r2SCAN+rVV10 gives HfSe5 in Cmcm a volume per atom of 26.0 Å³/atom.
r2SCAN predicts that tetragonal Ti$_5$In$_2$Sb in I4/mcm has a volume per atom of 19.2 Å³/atom.